First-principles data

a free-standing (010) film of 6 cation layers cut from polar orthorhombic (Pca21) Hf0.5Zr0.5O2 (polar axis c, Hf and Zr in alternate planes, 2×1 cell, bare, doped with 1 Si for Hf per 53 Å² cell, dopants in the middle layers) was studied in r2SCAN+rVV10 (remark: not checked against measurements), where its mean change on doping in the bond vectors of cation layer 1, counted from the surface, mean of both faces equals 0.11 angstrom, its mean change on doping in the bond vectors of cation layer 2, counted from the surface, mean of both faces equals 0.23 angstrom and its mean change on doping in the bond vectors of cation layer 3, counted from the surface, mean of both faces equals 0.44 angstrom. a freestanding (100)-oriented ZrO₂ thin film 6 cation layers thick, cut from the ferroelectric orthorhombic Pca2_1 phase (Zn-doped in the outermost cation plane, 1 Zr replaced and 1 O removed per 1×2 cell of 51 Å², no adsorbates, polar axis c) was studied in r2SCAN+rVV10 (remark: not checked against measurements), where its mean doping-induced bond-vector change in cation layer 1 from the dopant-side face equals 0.59 angstrom, its mean doping-induced bond-vector change in cation layer 2 from the dopant-side face equals 0.24 angstrom, its mean doping-induced bond-vector change in cation layer 3 from the dopant-side face equals 0.08 angstrom, its mean doping-induced bond-vector change in cation layer 4 from the dopant-side face equals 0.02 angstrom, its mean doping-induced bond-vector change in cation layer 5 from the dopant-side face equals 0.01 angstrom and its mean doping-induced bond-vector change in cation layer 6 from the dopant-side face equals 0.01 angstrom. a free-standing (101) film of 6 cation layers cut from tetragonal (P42/nmc) ZrO2 (indexed on a 3.6 × 3.6 × 5.2 Å cell, bare, doped with 1 Si for Zr per 45 Å² cell, dopants in the outermost cation layer) was studied in r2SCAN+rVV10 (remark: not checked against measurements), where its mean doping-induced bond-vector change in cation layer 1 from the dopant-side face equals 0.46 angstrom, its mean doping-induced bond-vector change in cation layer 2 from the dopant-side face equals 0.17 angstrom, its mean doping-induced bond-vector change in cation layer 3 from the dopant-side face equals 0.05 angstrom, its mean doping-induced bond-vector change in cation layer 4 from the dopant-side face equals 0.01 angstrom, its mean doping-induced bond-vector change in cation layer 5 from the dopant-side face equals 0.01 angstrom and its mean doping-induced bond-vector change in cation layer 6 from the dopant-side face equals 0.01 angstrom. a free-standing (101) film of 6 cation layers cut from anatase (I41/amd) TiO2 (2×1 cell, bare, doped with 1 Mg for Ti and 1 O vacancy per 39 Å² cell, dopants in the second cation layer) was studied in r2SCAN+rVV10 (remark: not checked against measurements), where its mean doping-induced bond-vector change in cation layer 1 from the dopant-side face equals 0.29 angstrom, its mean doping-induced bond-vector change in cation layer 2 from the dopant-side face equals 0.35 angstrom, its mean doping-induced bond-vector change in cation layer 3 from the dopant-side face equals 0.09 angstrom, its mean doping-induced bond-vector change in cation layer 4 from the dopant-side face equals 0.04 angstrom, its mean doping-induced bond-vector change in cation layer 5 from the dopant-side face equals 0.02 angstrom and its mean doping-induced bond-vector change in cation layer 6 from the dopant-side face equals 0.01 angstrom. Within r2SCAN+rVV10, a freestanding (100)-oriented HfO₂ thin film 6 cation layers thick, cut from the ferroelectric orthorhombic Pca2_1 phase (polar axis c, 1×2 cell, bare, doped with 1 Al for Hf and 1 interstitial H per 51 Å² cell, dopants in the middle layers) (remark: not checked against measurements; the doped film is only metastable) is found to have a mean change on doping in the bond vectors of cation layer 1, counted from the surface, mean of both faces of 0.07 angstrom, a mean change on doping in the bond vectors of cation layer 2, counted from the surface, mean of both faces of 0.13 angstrom and a mean change on doping in the bond vectors of cation layer 3, counted from the surface, mean of both faces of 0.15 angstrom. Within r2SCAN+rVV10, a freestanding ZrO₂ membrane with (1̄11) faces and 6 cation layers, derived from the monoclinic P21/c polymorph (with 2 H2O taken up on each face, doped with 1 Ti for Zr per 44 Å² cell, dopants in the middle layers) (remark: not checked against measurements) is found to have a mean change on doping in the bond vectors of cation layer 1, counted from the surface, mean of both faces of 0.02 angstrom, a mean change on doping in the bond vectors of cation layer 2, counted from the surface, mean of both faces of 0.03 angstrom and a mean change on doping in the bond vectors of cation layer 3, counted from the surface, mean of both faces of 0.07 angstrom. a freestanding (100)-oriented ZrO₂ thin film 6 cation layers thick, cut from the ferroelectric orthorhombic Pca2_1 phase (spontaneous polarization along c, 1×2 cell, bare surfaces, co-doped with 1 La (on Zr) and 1 H (interstitial) per 51 Å², dopants in the outermost cation plane) was studied in r2SCAN+rVV10 (remark: not checked against measurements; the doped film is only metastable), where its mean doping-induced bond-vector change in cation layer 1 from the dopant-side face equals 0.33 angstrom, its mean doping-induced bond-vector change in cation layer 2 from the dopant-side face equals 0.11 angstrom, its mean doping-induced bond-vector change in cation layer 3 from the dopant-side face equals 0.03 angstrom, its mean doping-induced bond-vector change in cation layer 4 from the dopant-side face equals 0.01 angstrom, its mean doping-induced bond-vector change in cation layer 5 from the dopant-side face equals 0.01 angstrom and its mean doping-induced bond-vector change in cation layer 6 from the dopant-side face equals 0.01 angstrom. Within r2SCAN+rVV10, a freestanding (100)-oriented Hf₀.₅Zr₀.₅O₂ thin film 6 cation layers thick, cut from the ferroelectric orthorhombic Pca2_1 phase (P ∥ c, alternating Hf/Zr planes, 1×2 supercell, unpassivated, 1 Be_Hf + 1 V_O per 51 Å² cell, dopants in the subsurface cation layer of the face with the lower pre-doping vacuum level) (remark: not checked against measurements; the doped film is only metastable) is found to have a mean bond-vector displacement upon doping in cation plane 1, counted from the undoped film's higher-vacuum-level face of 0.01 angstrom, a mean bond-vector displacement upon doping in cation plane 2, counted from the undoped film's higher-vacuum-level face of 0.01 angstrom, a mean bond-vector displacement upon doping in cation plane 3, counted from the undoped film's higher-vacuum-level face of 0.03 angstrom, a mean bond-vector displacement upon doping in cation plane 4, counted from the undoped film's higher-vacuum-level face of 0.09 angstrom, a mean bond-vector displacement upon doping in cation plane 5, counted from the undoped film's higher-vacuum-level face of 0.60 angstrom and a mean bond-vector displacement upon doping in cation plane 6, counted from the undoped film's higher-vacuum-level face of 0.68 angstrom. a free-standing (101) film of 6 cation layers cut from tetragonal (P42/nmc) HfO2 (indexed on a 3.6 × 3.6 × 5.2 Å cell, 1×2 cell, bare, doped with 2 Y for Hf and 1 O vacancy per 89 Å² cell, dopants in the outermost cation layer) was studied in r2SCAN+rVV10 (remark: not checked against measurements; the doped film is only metastable), where its mean doping-induced bond-vector change in cation layer 1 from the dopant-side face equals 0.51 angstrom, its mean doping-induced bond-vector change in cation layer 2 from the dopant-side face equals 0.32 angstrom, its mean doping-induced bond-vector change in cation layer 3 from the dopant-side face equals 0.21 angstrom, its mean doping-induced bond-vector change in cation layer 4 from the dopant-side face equals 0.14 angstrom, its mean doping-induced bond-vector change in cation layer 5 from the dopant-side face equals 0.12 angstrom and its mean doping-induced bond-vector change in cation layer 6 from the dopant-side face equals 0.12 angstrom.